{"compound": "TiSi2N4", "space_group": "R3m", "method": "PBEsol", "atomic volume [A^3/atom]": 9.2}
{"compound": "ordered W₀.₅Mo₀.₅Se₂", "system": "freestanding sheet", "method": "PBE+U", "remark": "without LO-TO splitting", "ω_max(Γ) [cm-1]": 331}
{"compound": "Sn₂CuAuNi₄", "space_group": "R3̄m", "method": "LDA", "formation energy per atom [eV per atom]": -0.17}
{"compound": "ordered Ge₀.₂₅Si₀.₇₅", "space_group": "C2/m", "system": "under an applied pressure of 4 GPa", "method": "r2SCAN", "longest Ge bond length in the first coordination shell [Å]": 2.407, "volume strain εV [%]": -3.940}